DFT results

| compound | case | theory | remark | result |
|---|---|---|---|---|
| α-cristobalite SiO2(101) with 4.9 single silanols per nm² | reaction O-H* + BEt3 → O-BEt2* + C2H6 (first ligand exchange), 1.63 nm² cell | r2SCAN+rVV10 | - | top of the slab's occupied states referenced to vacuum after the step once any gaseous product has left -6.91 eV; energy of the slab's lowest unoccupied state relative to the vacuum level after reaction and removal of any gas-phase product -1.41 eV; shift in the cell's dipole toward the vacuum after the step and purge of any gaseous product, referenced to the pre-step surface 0.14 e Å |
| bare Si0.5Ge0.5(100), with buckled dimers (p(2×2)) | etch step PF3(g) → F (on 1 Si) + PF2 (on 1 Ge) (PF3 breaking its P-F bond), 1.22 nm² cell | r2SCAN+rVV10 | its k-points omit Γ, so the gap may be too wide; one random arrangement of the alloy | highest occupied level of the slab relative to the vacuum level before reaction -5.29 eV; vacuum-aligned LUMO level of the starting slab -4.72 eV |